{"formula": "ordered Hf0.5Zr0.5O2", "sg": "Pc", "case": "F_O-W_Hf complex, polar orthorhombic phase, Hf and Zr in alternate (001) planes, charge -1, spin 1, on the O site with 2 Hf and 1 Zr at a mean 2.11 Å, about C1 symmetry, nucleus: O with 2 Zr at 1.99 to 2.10 Å and 1 W at 2.06 Å, 2.06 Å from the atom with the most spin", "xc": "r2SCAN on HSE06 geometries", "integrated spin magnetization in the atom's Voronoi volume [electrons]": 0.095}
{"formula": "bare Ru(0001)", "case": "band of the Co-C stretch of C bonded to Co, O and three Ru (one mode per cell) at the reacting site after the step CoCp(CO)2 → Co(C5H5)(CO)* + CO*, 1.0 nm² cell", "xc": "r2SCAN+rVV10", "remark": "not checked against measurements; the product may have lower forms", "integrated IR absorption intensity per cell, polarised along the surface normal [km/mol]": 11}
{"formula": "monoclinic ZrO2", "sg": "P21/c", "case": "Nb on Zr's site next to Sc on Zr's site, charge +1, spin 1/2, about C1 symmetry, nucleus: Zr with 7 O at 2.06 to 2.26 Å, 2.26 Å from the atom with the most spin", "xc": "DD-PBE0 on HSE06 geometries", "remark": "a lower, rearranged state exists; the isotropic part is numerically unsure by about 3 MHz; the isotropic part lacks core polarization", "isotropic component of the ⁹¹Zr hyperfine tensor [MHz]": 8.74}
{"formula": "SiMe4 adsorbed on fluorinated bixbyite In2O3(111), with 3.4 bridging F per nm²", "case": "coverage 0.56 per nm², reacted: split into SiC3H9 (on O) and CH3 (on O), 1 Si-C bond opened", "xc": "RPBE-D3//r2SCAN+rVV10", "remark": "not checked against measurements; electrons probably enter the slab's conduction band, so it's sensitive to the cell and method; other products may be lower", "reactive chemisorption energy, gas-phase reference (negative = exothermic) [eV]": -0.39}
{"formula": "AlSb", "sg": "F-43m", "case": "(111) surface, 21.4 Å slab, relaxed in the 1×1 cell, cut between atomic planes 2.67 Å apart, with Al outermost on one side and Sb on the other, on the side cut with Al outermost, for the Al atom 1.02 Å below the outermost atom", "xc": "r²SCAN", "remark": "the clean faces are a reconstruction, which may need heat to form; may depend on the slab's thickness", "out-of-plane displacement Δz from the bulk site (positive outward) [Å]": -1.80, "displacement parallel to the surface from the ideal bulk site [Å]": 0.01, "Bader effective charge Q [e]": 1.26, "closest Al-Sb contact [Å]": 2.719, "local magnetic moment [Bohr magnetons]": 0.06}
{"formula": "wurtzite aluminum nitride", "sg": "P63mc", "case": "S_N-Si_Al complex, charge +1, spin 1/2, about Cs symmetry, nucleus: S with 3 Al at 2.23 to 2.27 Å and 1 Si at 2.30 Å, part of the defect, 2.3 Å from the atom with the most spin", "xc": "DD-PBE0 on HSE06 geometries", "CQ(³³S) [MHz]": -4.08, "integrated spin magnetization in the atom's Voronoi volume [electrons]": 0.006}
{"formula": "a-In–Ga–Zn–O with cation ratio In:Ga:Zn = 5:1:3", "case": "O atom (bonded to 3 In; 3.38 Å from the defect) at an O vacancy with one H 3.8 Å away (charge -1; as H on metal; the missing O was bonded to 1 Ga and 2 Zn; the metals nearest to the vacant site are In at 1.6 Å, In at 1.8 Å, Zn at 1.9 Å, Zn at 3.5 Å and In at 3.6 Å)", "xc": "r²SCAN", "remark": "not checked against measurements; a learned potential made the glass; it may ionize in a larger cell; metals trap two of the electrons, and in HSE06 such forms are almost never as stable as charge +1; without the cell's charged background, about 0.2 eV higher per unit of positive charge; with the core hole its sign may differ", "O 1s binding energy shift without final-state effects, relative to the O average in the defect-free film [eV]": -0.49, "change in the atom's initial-state O 1s binding energy on introducing the defect [eV]": -0.07}
{"formula": "amorphous In-Ga-Zn oxide (In:Ga:Zn = 1:1:2)", "case": "Zn atom (bonded to 4 O; to 5 O without the defect; 2.25 Å from the defect) at an O vacancy (charge +2; the missing O was bonded to 4 Zn; nearest metals Zn at 2.2 Å, Zn at 2.5 Å, Zn at 2.6 Å, Ga at 3.3 Å and Ga at 3.6 Å)", "xc": "r²SCAN", "remark": "such values missed their lab check; a learned potential made the glass; the sign means little, as η is near 1", "⁶⁷Zn NQCC (C_Q) [MHz]": 26.7, "electric-field-gradient (EFG) asymmetry η": 0.96}
{"formula": "rhombohedral BTO", "case": "Li_Ba", "xc": "r2SCAN with HSE06 band edges", "remark": "a further charge may be stable; this method missed its lab check", "most positive stable charge [e]": 3, "lowest stable charge state q [e]": -1}
{"formula": "the aqueous oxidation of the Si-P bond of SiH2(OH)-PH2 (a cluster model of phosphorus-doped silicon) by ClO⁻", "case": "3 further explicit waters, etchant at 1 mol/L, an alternative to the lowest path found, one-step oxidation", "xc": "DLPNO-CCSD(T)/CBS//B3LYP-D4 plus ωB97M-V/SMD solvation", "remark": "this method missed its lab check; only the oxidant's O transfer was searched, and its Cl transfer may be much faster", "Gibbs free energy barrier at 25 °C (largest rise from the reactants or any preceding minimum) [kJ mol⁻¹]": 43.7}
{"formula": "antipolar orthorhombic (Pbca) ZrO2 with Si on 3.12% of the cation sites and Ti on 3.12% of the cation sites", "case": "stress-free, one quasi-random Zr30SiTiO64 cell", "xc": "HSE06 on r2SCAN+rVV10 geometries", "remark": "not checked against measurements", "calculated Eg (counting any defect levels) [eV]": 4.6}
{"formula": "zinc-blende ZnS", "sg": "F-43m", "case": "Pb on Zn's site, net spin 0 μB at charge +2 and 1 μB at charge +1", "xc": "HSE06", "ε(2+/1+) − Ev [eV]": 0.66, "Ec − ε(2+/1+) [eV]": 2.72}
{"formula": "gaseous Si(allyl)(OMe)3", "case": "name: (allyl)trimethoxysilane", "xc": "G0W0@ωB97X-D3(BJ)//ωB97X-D3(BJ)", "BE of occupied level 1 (levels counted from the highest, degeneracies grouped) [eV]": 9.4, "BE of occupied level 2 (levels counted from the highest, degeneracies grouped) [eV]": 10.9, "BE of occupied level 3 (levels counted from the highest, degeneracies grouped) [eV]": 11.1, "BE of occupied level 4 (levels counted from the highest, degeneracies grouped) [eV]": 11.6, "BE of occupied level 5 (levels counted from the highest, degeneracies grouped) [eV]": 12.3, "BE of occupied level 6 (levels counted from the highest, degeneracies grouped) [eV]": 12.4}
{"formula": "glassy ZrF4", "case": "reaction Zr* + F* + C2H6(g) → Zr(C2H5)* + HF(g) at a top Zr atom (originally bonded to 6 F), 1.39 nm² cell", "xc": "RPBE//r2SCAN+rVV10", "remark": "not checked against measurements; one site of one small amorphous model", "reaction energy of the ligand's uptake [eV]": 2.38}
{"formula": "α-aluminum oxide", "case": "Nb_Al, net spin 2 μB at charge 0 and 3 μB at charge -1", "xc": "DD-r2SCAN", "remark": "such values missed their lab check", "relaxation energy in charge state 0, from the equilibrium geometry of charge state -1 [eV]": 1.16, "Huang–Rhys factor for lattice relaxation after the charge-state change -1 → 0, evaluated in charge state 0": 13, "effective phonon frequency ħΩ for charge state 0 in the 0/-1 configuration coordinate diagram [meV]": 79, "relaxation energy in charge state -1, from the equilibrium geometry of charge state 0 [eV]": 1.14, "Huang–Rhys factor for lattice relaxation after the charge-state change 0 → -1, evaluated in charge state -1": 13, "effective phonon frequency ħΩ for charge state -1 in the 0/-1 configuration coordinate diagram [meV]": 76}
{"formula": "boron-doped diamond (Fd-3m, 3.12% of C sites substituted, 5.5×10²¹ cm⁻³)", "case": "periodic array of neutral dopants, at the undoped r2SCAN lattice, no spin-orbit coupling", "xc": "r²SCAN", "remark": "not checked against measurements", "folding-corrected band slope dE/dk at the Fermi surface relative to the undoped band's": 0.97, "Bloch character of the unfolded band at the Fermi energy [%]": 85, "proportion of the band's wavefunction weight on B sites at E = EF [%]": 8.2, "projected weight of the undoped band on the atom to be replaced, at the Fermi surface [%]": 3.1}
{"formula": "amorphous In-Zn oxide (In:Zn = 2:1)", "case": "In atom (bonded to 5 O; 2.80 Å from the defect) at two interstitial H from a split H2 (charge 0; as one H on metal and a hydroxyl; the metals nearest to either H are Zn at 1.7 Å, In at 2.1 Å, In at 2.6 Å, In at 2.8 Å and In at 2.9 Å)", "xc": "HSE06 on r2SCAN geometries", "remark": "such values missed their lab check, which had only other elements; a learned potential made the glass", "C_Q (e²qQ/h) of ¹¹⁵In [MHz]": 171}
{"formula": "HBr adsorbed on bare Si(111), with adatoms and rest atoms (2×2)", "case": "coverage 0.65 per nm², intact", "xc": "ωB97M-V//r2SCAN+rVV10", "remark": "the same calculation in r2SCAN+rVV10 missed its lab check; at best metastable, as a reacted form is lower in r2SCAN+rVV10", "Ead (negative values indicate attraction to the surface) [eV]": -0.17}
{"formula": "a-In–Ga–Zn–O with cation ratio In:Ga:Zn = 2:1:1", "case": "Ga atom (bonded to 4 O; 3.57 Å from the defect) at an O vacancy (charge +2; the missing O was bonded to 3 In and 1 Zn; nearest metals In at 2.2 Å, In at 2.4 Å, In at 2.4 Å, Zn at 2.9 Å and Ga at 3.5 Å)", "xc": "LAK on r2SCAN geometries", "remark": "such values missed their lab check; a learned potential made the glass; includes a lasting rearrangement of the glass", "NQCC C_Q for Ga-71 [MHz]": 19.0}
{"formula": "splitting of chemisorbed CH3CH(CH2)CH3 into adsorbed CH3C(CH2)CH3 and a hydrogen adatom on Al-terminated Ni2Al3(10-11)", "xc": "RPBE//rev-vdW-DF2", "remark": "the barrier may be too low, as DFT didn't follow the whole path", "intrinsic activation energy of the surface step, from the adsorbed reactant [eV]": 0.94}
{"formula": "the reaction RhO(MeCp)* → RhO* + (MeCp)* on Rh(100)", "xc": "harmonic transition-state theory on r2SCAN+rVV10//rev-vdW-DF2", "remark": "the same calculation in rev-vdW-DF2 missed its lab check on barriers", "base-10 logarithm of the per-site reverse rate constant in s⁻¹ at 300 °C and unit coverages": 5.1}
{"formula": "La2Si2O7 glass", "case": "one triplet O2 molecule", "xc": "transition-state theory on PBE0-D3(BJ) on r2SCAN+rVV10 geometries", "remark": "not checked against measurements; a learned potential made the glass; the search can miss sites where the gas takes an electron or reacts; uncertain by an order of magnitude or more; a real film may be far more permeable; in some cells one of the path's saddles is unconfirmed, so the barrier may be too low, or a lower path may be missing, or the barrier is only a lower bound for its path", "log10 permeability in mol/(m s Pa) at 25 °C (dilute-gas limit, median of 5 cells)": -53.4, "log10 permeability in mol/(m s Pa) at 200 °C (dilute-gas limit, median of 5 cells)": -39.5, "log10 permeability in mol/(m s Pa) at 400 °C (dilute-gas limit, median of 5 cells)": -32.4, "log10 permeability in mol/(m s Pa) at 900 °C (dilute-gas limit, median of 5 cells)": -25.2}
{"formula": "the gas-phase dissociative ionization e⁻ + Ta(NMe2) → Ta + NMe2⁺ (rearranged) + 2 e⁻", "xc": "ωB97M-V//ωB97X-D3(BJ)", "remark": "not checked against measurements; an atom's spin-orbit lowering may be too small", "Eth (thermochemical, 0 K) [eV]": 9.16}
{"formula": "HCl-covered hexagonal La2O3(0001) (0.8 HCl per nm², starting from the bare surface)", "case": "1.20 nm² cell", "xc": "r2SCAN+rVV10", "broken back-bond count per simulation cell": 0}
{"formula": "a-In–Ga–Zn–O with cation ratio In:Ga:Zn = 1:4:1", "case": "O atom (bonded to 1 In, 1 Ga and 1 Zn; 3.70 Å from the defect) at an O vacancy with one H 2.6 Å away (charge -1; as H on metal; the missing O was bonded to 1 In and 2 Ga; the metals nearest to the vacant site are Ga at 1.4 Å, In at 1.9 Å, Ga at 2.1 Å, Zn at 3.1 Å and Ga at 3.4 Å)", "xc": "HSE06 on r2SCAN geometries", "remark": "such values missed their lab check; a learned potential made the glass; metals trap two of the electrons, and in HSE06 such forms are almost never as stable as charge +1", "¹⁷O NMR quadrupolar coupling parameter C_Q [MHz]": 5.71}
{"formula": "HfO2/SiO2 on strained Si0.5Ge0.5(001) with the in-plane lattice constant of Si", "case": "O atom (bonded to 2 Si at 1.61 to 1.63 Å with an angle of 147°; 2.6 Å into the amorphous SiO2 from the Si0.5Ge0.5/SiO2 interface at the channel's lower face) in a stack", "xc": "r2SCAN ΔSCF on HSE06 geometries", "remark": "atoms' shifts narrowly missed their lab check; one small model of the interface; the alloy is an ordered stand-in", "ΔEB(O 1s) relative to the average inside the amorphous SiO2 on the upper channel face [eV]": -0.08}
{"formula": "Ge(100)-(2×1), with one H on each dimer atom", "case": "etch step (*Ge)2(*GeH)Ge(OCH3) + HCl(g) → (*Ge)2GeCl(OCH3) + *GeH2 (HCl breaking the Ge-Ge dimer bond), 1.28 nm² cell", "xc": "transition-state theory on r2SCAN+rVV10", "remark": "this method missed its lab check on barriers; a proton is already shared or passed in the adsorbed state", "log10 of the rate constant in s⁻¹ for passage from the adsorbed state through the TS at 25 °C": -11.3, "log10 of the rate constant in s⁻¹ for passage from the adsorbed state through the TS at 250 °C": -0.7, "log10 of the rate constant in s⁻¹ for passage from the adsorbed state through the TS at 600 °C": 5.0}
{"formula": "C", "sg": "Fd-3m", "case": "Be on C's site next to a vacancy of C, in its lowest form at each charge", "xc": "DD-r2SCAN", "lowest principal value of the force dipole tensor at defect charge q = -1, Fermi level at the top of the valence band (positive when it dilates the crystal) [eV]": -15.0, "P2 (principal elastic dipole components ordered P1 ≤ P2 ≤ P3, positive = expansive), q = -1, EF = E_VBM [eV]": 6.3, "most positive principal value of the elastic dipole tensor for charge state -1, Fermi level pinned at the VBM (positive for an expansive defect) [eV]": 17.4}
{"formula": "a-In–Ga–Zn–O with cation ratio In:Ga:Zn = 2:3:1", "case": "In atom (bonded to 5 O; 2.84 Å from the defect) at an O vacancy (charge 0; the missing O was bonded to 2 In, 1 Ga and 1 Zn; nearest metals In at 1.9 Å, Ga at 2.2 Å, Zn at 2.4 Å, In at 2.8 Å and Ga at 3.5 Å)", "xc": "r²SCAN", "remark": "such values missed their lab check, which had only other elements; a learned potential made the glass", "C_Q (e²qQ/h) of ¹¹⁵In [MHz]": 187, "electric-field-gradient (EFG) asymmetry η": 0.34}
{"formula": "amorphous In-Ga oxide (In:Ga = 1:2)", "case": "Ga atom (neighbours O at 1.79, 1.87, 1.99 and 2.24 Å; H at 1.63 Å; nearest metal Ga at 2.80 Å; 1.63 Å from the defect) at an O vacancy holding one H (charge +1; as H on metal; the missing O was bonded to 3 Ga; nearest metals Ga at 1.7 Å, Ga at 1.9 Å, Ga at 2.2 Å, In at 3.2 Å and Ga at 3.7 Å)", "xc": "r²SCAN", "remark": "not checked against measurements; a learned potential made the glass; includes a lasting rearrangement of the glass; without the cell's charged background, about 0.2 eV higher per unit of positive charge; with the core hole its sign may differ", "Ga 1s binding energy shift without final-state effects, relative to the Ga average in the defect-free film [eV]": 0.32, "change in the atom's initial-state Ga 1s binding energy on introducing the defect [eV]": 0.51}
{"formula": "gaseous InMe2(AsH3)", "case": "name: (arsine)dimethylindium", "xc": "G0W0@ωB97X-D3(BJ)//ωB97X-D3(BJ)", "remark": "not checked against measurements", "BE of occupied level 7 (levels counted from the highest, degeneracies grouped) [eV]": 13.2, "BE of occupied level 8 (levels counted from the highest, degeneracies grouped) [eV]": 13.3, "BE of occupied level 9 (levels counted from the highest, degeneracies grouped) [eV]": 13.4, "BE of occupied level 10 (levels counted from the highest, degeneracies grouped) [eV]": 13.9, "BE of occupied level 11 (levels counted from the highest, degeneracies grouped) [eV]": 21.0, "BE of occupied level 12 (levels counted from the highest, degeneracies grouped) [eV]": 21.5}
{"formula": "hafnium mononitride", "sg": "Fm-3m", "case": "Ir_Hf", "xc": "PBEsol on r2SCAN geometries", "remark": "not checked against measurements", "dissolution energy of Ir with elemental bulk Ir and Hf as reference states [eV]": 5.43}